1. Ni2Ga3 on O-terminated diamond(001): r2SCAN with HSE06 band edges (remark: this method failed its lab check) n-type SBH 3.29 eV, p-type SBH 2.01 eV